Simulation summary

We ran r2SCAN meta-GGA on Ca3Al3N5 (space group P-1) and found that its G-modulus is 65 GPa and its Young's modulus is 165 GPa.
When Y2P4O13 (space group C2/c, monoclinic) is calculated with r2SCAN+rVV10, the G-modulus is 49 GPa and the Young's modulus is 119 GPa.
We ran r2SCAN+rVV10 on AgScSeS (space group R3m) and found that its G-modulus is 18 GPa and its Young's modulus is 50 GPa.
We ran r2SCAN+rVV10 on GaAl2N3 (space group Cm, monoclinic) and found that its G-modulus is 125 GPa and its Young's modulus is 313 GPa.
We ran r2SCAN meta-GGA on Ca5Sn2 (space group Cccm) and found that its G-modulus is 19 GPa and its Young's modulus is 48 GPa.
We ran r2SCAN+U on NaMn6(P3O10)(P2O7)2 (space group P21/m) and found that its G-modulus is 40 GPa and its Young's modulus is 104 GPa.
When SrSc4Si5O17 (space group P21/m) is calculated with r2SCAN meta-GGA, the G-modulus is 68 GPa and the Young's modulus is 174 GPa.
When Nd2InTe (space group Cmcm, orthorhombic) is calculated with r2SCAN meta-GGA, the G-modulus is 32 GPa and the Young's modulus is 82 GPa.
We ran r2SCAN meta-GGA on Lu2Ni3Si (space group P63/mmc) and found that its G-modulus is 78 GPa and its Young's modulus is 197 GPa.
We ran r2SCAN+rVV10 on NiGeSb (space group P21/c, monoclinic) and found that its G-modulus is 60 GPa and its Young's modulus is 152 GPa.
We ran r2SCAN meta-GGA on La3Ge2Si2 (space group C2/m, monoclinic) and found that its G-modulus is 44 GPa and its Young's modulus is 109 GPa.
When Hg4MnAl2Te8 (space group I-4m2) is calculated with r2SCAN+rVV10, the G-modulus is 15 GPa and the Young's modulus is 39 GPa.